crystal; space group; functional; ΔEf [eV per atom]
orthorhombic SrB2S4; #66; DFT-HSE06; -1.05
tetragonal GaLiTe2; #140; DFT-PBEsol; -0.52
hexagonal Al6In2Mn; #190; SevenNet-l3i5 (machine-learned potential); 0.06
YGeTaO6; P312; DFT-r2SCAN; -2.96